Calculated properties

Calculations on a freestanding Hf0.5Zr0.5O2 membrane with (100) faces and 6 cation layers, derived from the polar oIII polymorph (Pca2_1) (c-axis polar, Hf and Zr planes alternating, (1×2) cell, no adsorbates, 1 Ca substituted for Hf and 1 O vacancy in each 51 Å² cell, dopants in the first cation layer at the face of lower vacuum level before doping) with r2SCAN on r2SCAN+rVV10 geometries (remark: the same calculation in r2SCAN+rVV10 missed its lab check; the doped film is only metastable with the dopants in the middle; includes a rearrangement of a face with the dopants in the middle) yield a segregation energy of calcium relative to the middle of the film, negative if favourable of -1.308 eV per Ca.